Compound, Space group, Case, Functional, Result
WV3O8, No. 65, +2% biaxial strain in the (001) plane, DFT (LDA), average DOS within approximately ±0.4 eV of the Fermi level 0.531 states/eV per atom; spin polarization near EF 57.27 %; largest single-site spin moment (m_max) 1.445 μB
Ba4Sr6PdPt, No. 47, -, DFT-r2SCAN, average DOS within approximately ±0.4 eV of the Fermi level 0.942 states/eV per atom